Simulation summary

SnGeSb2 (space group I-42d), (1 1 0)-oriented surface, film thickness 8.6 Å by DFT (LDA) => density of states within about 0.2 eV of the Fermi level 0.432 states/eV per atom
laffittite (AgHgAsS3), neutral Ag vacancy (VAg), 36-atom supercell, referenced to the pure elements by DFT (r2SCAN) => formation energy 1.15 eV
K2NaCl3 (space group P-3m1), Na-site Pb (PbNa), 1 out of 4 by DFT (PBE) => net spin moment of the cell 1 μB, largest spin moment on one atom 0.289 μB
wurtzite CuCl, (11-20)-oriented surface, film thickness 3.7 Å by PBE+D3(BJ) (remark: doubtful: it includes the strain energy of another functional's geometry) => surface energy 0.26 J/m2
TaNbCN (space group P3m1), (11-20)-oriented surface, film thickness 9.0 Å by DFT (r2SCAN) => mean distance to the nearest neighbour 2.122 Å, distance between the film's outermost nuclei 7.544 Å, shortest distance between two atoms 2.001 Å
Hf3Si3N8 (space group C2) by SCAN (remark: doubtful: it includes the strain energy of another functional's geometry) => formation energy -1.45 eV/atom
Cd2HgS3 (space group P3m1), neutral S vacancy (VS) (site 1 of 6), 36-atom supercell, referenced to the pure elements by DFT (PBEsol) (remark: doubtful) => formation energy 1.31 eV
TiTaNbC3 (space group Imm2), (0 1 0)-oriented surface, film thickness 8.9 Å by rev-vdW-DF2 => work function 3.96 eV